Computed values

With BLYP, we obtain for HfZr4N5 in I4/mmm a formation energy of -1.92 eV per atom. Calculations on Sr2CaNi9 in R3m, #160 with DFT-PBEsol yield a formation energy of -0.05 eV per atom. With DFT-r2SCAN, we obtain for vanadium on the Fe site (next to 4 Al and 4 Fe) in D03 triiron aluminide (1 out of 24) (remark: doubtful: it includes the strain energy of another functional's geometry) a substitution energy of 0.15 eV. With DFT-r2SCAN, we obtain for Sb on the Ge site (Sb_{Ge}) (site 2 of 7) in Y4Ge7 in P21, #4 (1 out of 28) (remark: doubtful: the cells may differ in a second way, such as a distortion that only some of them made, so their differences needn't come from the stated change) a substitution energy of 0.22 eV. Calculations on iron(II) tantalate(010) in C2/m, #12 (5.6 Å thick) with DFT-HSE06 yield a surface energy of 1.03 J/m². With DFT-r2SCAN, we obtain for Ni on the In site (Ni_{In}) in indium vanadate-V (1 out of 4) a substitution energy of 3.07 eV. With DFT-r2SCAN, we obtain for Ni on the Ag site (Ni_{Ag}) in MnAu2Ag in I-4m2, #119 (1 out of 9) a lattice constant a of 4.002 Å, a lattice constant c of 8.332 Å, a mean distance from the doped site to its 12 nearest neighbours of 2.806 Å and a change in volume per atom of -1.264 %. With DFT-PBEsol, we obtain for a (110) film of La5AgZn4 (about 8 Å thick, with Li for the outermost Ag) a mean distance to the nearest neighbour of 3.116 Å, a height between the outermost atoms of 5.822 Å and a distance from a replaced site to the nearest atom of the rest of the film of 3.333 Å. Calculations on bismuth selenochloride in Pnma, #62 with DFT-PBEsol yield a volume of 27.7 Å³ per atom. With DFT-r2SCAN, we obtain for SnGe3(010) in Imm2, #44 (d_slab = 13.7 Å, hydrogen termination) a work function of 4.33 eV. With PET-OMAD-S (machine-learned potential), we obtain for Ga on the Si site (Ga_{Si}) in Zr3Pd4Ge2Si2 in C2/m, #12 (1 out of 6) a substitution energy of 0.48 eV. With DFT-r2SCAN, we obtain for Si substituting for Ga in Ca2Mg3Ga in R-3m (25% Si) a lattice constant a of 5.989 Å, a lattice constant c of 14.76 Å, a mean distance from the doped site to its 6 nearest neighbours of 2.989 Å and a change in volume per atom of -0.896 %. Calculations on a 2D form of CdCl2-type cobalt chloride (1L nanosheet) with mTASK yield a largest spin moment on one atom of 2.746 μB. With DFT-PBEsol, we obtain for Li substituting for Pd (site 2 of 2) in D024 TiPd3 in P63/mmc (1 in 36) a substitution energy of 0.80 eV. Calculations on the (110) surface of Ga3PAs2 in C2221 (15.9 Å film) with HISS+SOC yield an electron affinity of 3.73 eV. Calculations on a neutral S monovacancy (V_{S}) (site 6 of 6) in Cd4Hg3S6Se in R3m, #160 (42-atom simulation cell) with BLYP yield a net spin moment of the cell of 0.003 μB and a largest spin moment on one atom of 0.001 μB. Calculations on neutral B at an interstitial site (B_{i}) in Y3Cu2Ga7 in R-3m, #166 (48-atom cell, μi = μi(pure element)) with SOGGA (remark: doubtful: it includes the strain energy of another functional's geometry) yield a formation energy of 1.95 eV. Calculations on a neutral Mo monovacancy (V_{Mo}) (next to 1 S, 2 Se and 3 Te) in a sheet of Mo2SSeTe2 (36-atom simulation cell) with DFT-HSE06 yield a calculated widest gap near the Fermi level of 0.583 eV, a calculated gap between filled and empty levels of 0.583 eV, a net spin moment of the cell of 2 μB and a largest spin moment on one atom of 0.436 μB. Calculations on La3Rh2In3 in P-62m with SevenNet-0 (machine-learned potential) yield a volume of 26.1 Å³ per atom. With DFT-r2SCAN, we obtain for TaPt in P4/mmm, #123 a lattice constant a of 2.804 Å, a lattice constant c of 4.101 Å, a density of 19.37 g/cm³, a mean distance to the nearest neighbour of 2.804 Å and a shortest distance between two atoms of 2.804 Å. Calculations on neptunium monotelluride(110) in Fm-3m, #225 (10.8 Å thick) with DFT-r2SCAN (remark: doubtful) yield a net magnetic moment of 2.28 μB per atom. With BEEF-vdW, we obtain for Sc6AsS5(010) in C2/m, #12 (11.0 Å thick) a calculated band gap of 0.00 eV. With DFT-r2SCAN, we obtain for Bi on the Ga site (Bi_{Ga}) in SC16 gallium arsenide in Pa-3, #205 (1 out of 16) a substitution energy of 1.30 eV. Calculations on a neutral Sr vacancy in Sr2Mg6Zn3 in P31m (33-atom cell, from the pure elements) with DFT-HSE06 (remark: doubtful: it includes the strain energy of another functional's geometry) yield a formation energy of 2.56 eV. Calculations on Ba2Ga3Si(11-20) in P-6m2, #187 (8.6 Å thick) with r2SCAN+SOC (remark: doubtful: it includes the strain energy of another functional's geometry) yield a surface energy of 0.79 J/m². Calculations on TiNbVSn(110) in F-43m, #216 (9.1 Å thick) with PBEsol+DMFT yield a largest lasting moment of a d shell in the paramagnet of 1.202 μB, a largest instantaneous moment of a d shell of 2.318 μB and a mass enhancement of the quasiparticles of 1.573. With AM05, we obtain for Se on the As site (Se_{As}) (site 2 of 2) in In4P2AsSb in Cm, #8 (1 out of 4) (remark: doubtful: it includes the strain energy of another functional's geometry) a substitution energy of -0.14 eV. Calculations on Al on the Zn site (Al_{Zn}) (site 2 of 2) in MgRh5Zn4 in P4/mmm, #123 (1 out of 16) with DFT-r2SCAN yield a lattice constant a of 3.005 Å, a lattice constant c of 15.03 Å, a mean distance from the doped site to its 8 nearest neighbours of 2.572 Å and a change in volume per atom of -0.076 %. Calculations on SrMnGa2Ge in P2/m, #10 with DFT-PBEsol yield a density of states within about 0.4 eV of the Fermi level of 0.492 states/eV per atom, a spin polarisation near the Fermi level of 6.18 % and a largest spin moment on one atom of 0.131 μB. Calculations on Al on the In site (Al_{In}) in indium antimonide-I (1 out of 16) with MACE-MPA-0 (machine-learned potential) yield a substitution energy of -0.09 eV. With r2SCAN+D3(BJ)-ATM, we obtain for Au4In2SnSb in Pmm2, #25 a volume of 21.5 Å³ per atom. Calculations on neutral vanadium on the Ga site (site 2 of 2) in V12Ga3Sn in Pmmm, #47 (32-atom cell, μi = μi(pure element)) with DFT-HSE06 (remark: doubtful: it includes the strain energy of another functional's geometry) yield a formation energy of 0.43 eV.